Computed values

H-covered Si(001)-2×1 with rebonded SB steps, reaction SiH2(g) + H* → SiH3* (insertion in a surface bond) at a surface Si atom that is rebonded to a step, 4.73 nm² cell by r2SCAN+rVV10 (remark: not checked against measurements; a structure isn't fully relaxed) → reaction energy from separated reactants to product -2.97 eV